| compound | space group | case | functional | largest host-atom relaxation distance [Å] |
|---|---|---|---|---|
| ThOS | P4/nmm | neutral Cu interstitial, 24-atom cell | DFT-r2SCAN | 0.054 |
| wurtzite CdTe | - | H_i^0 center, calculated in a cell of 36 atoms | DFT-PBEsol | 0.606 |
| AlAs | Imm2 | neutral Al interstitial, under -1.6% of biaxial strain in the (110) plane, 32-atom cell | DFT-PBEsol | 0.187 |
| potassium tungsten chloride (K2WCl6) | Fm-3m | H_i^0 center, calculated in a cell of 36 atoms | DFT-PBEsol | 0.010 |